First-principles data

Formula	Space group	Functional	Computed smallest direct band-gap energy E_g,dir [eV]
KMn4O8	C2/m	r2SCAN+U+rVV10	1.11